DFT results

[rev-vdW-DF2] a 4-atom Ti cluster on Si(111), with one CH3 on each top Si atom, lowest form found, unreacted with the surface (remark: the same calculation in r2SCAN+rVV10 missed its lab check; includes a change of depth between the clusters; a much lower form may have been missed; rests on an intact structure that is metastable against reacting with the surface; the flat form may be barely stable, or a saddle): energy required to break up into separate 2- and 2-atom clusters on the surface = 1.92 eV
[r2SCAN+rVV10] Ag_4 adsorbed on the (2×1) O/Mo(110) surface with 0.50 ML O in triply coordinated sites, lowest form found, unreacted with the surface (remark: this method missed its lab check; a larger cell may hold a lower, longer shape; rests on an intact structure that is metastable against reacting with the surface): energy required to break up into separate 2- and 2-atom clusters on the surface = -0.22 eV